Calculated properties

formula & symmetry & theory & remark & average electron effective mass [m₀] \\
\hline
Tl2SrPb2Se4 & C2/m & r2SCAN+rVV10 & - & 0.38 \\
LaNaOTe & P4/nmm & BLYP & - & 1.17 \\
Ac4N2Se3 & C2/m & hybrid DFT (HSE06) & doubtful: it relaxed to a cell whose proportions differ from the given one's by over 8% & 0.89 \\
MgTiRhTl & F$\bar{4}$3m & DFT (PBEsol) & - & 1.24 \\
BaYSe$_2$F & P4/mmm & DFT (r2SCAN) & - & 0.35 \\
ordered CdS$_{0.2}$Se$_{0.8}$ & I$\bar{4}$m2 & DFT (PBEsol) & - & 0.06 \\
RbTlAu$_2$I$_4$ & I222 & rev-vdW-DF2 & doubtful & 1.27 \\
K$_3$NbO$_4$ & Imm2 & DFT (r2SCAN) & - & 0.64 \\